Computed values

Formula & Case & Method & Remark & Energy change from the stoichiometric interface (relative to N2 and O2 at 0 K, uncorrected) [eV per N replaced] \\
\hline
a shorted capacitor of wurtzite AlN (0001) between Pt(111) electrodes & 8 cation planes thick, fcc Pt strained to fit the film, abrupt single-domain model, with 1 N removed and 1 O added for each outermost cation at its top interface, polarized away from the top interface & r2SCAN+rVV10 & not checked against measurements; an electrode reconstructed; an electrode reconstructed in the reference capacitor; includes any change in the interface's reconstruction & -3.18 \\
a shorted capacitor of wurtzite Al0.67Sc0.33N (0001) between Pt(111) electrodes & 8 cation planes thick, ordered alloy with zigzag chains of the rarer cation, fcc Pt strained to fit the film, abrupt single-domain model, with 1 N removed and 1 O added for each outermost cation at its top interface, polarized away from the top interface & spin-polarized r2SCAN+rVV10 on geometries relaxed without spin & not checked against measurements; includes any change in the interface's reconstruction & -3.21 \\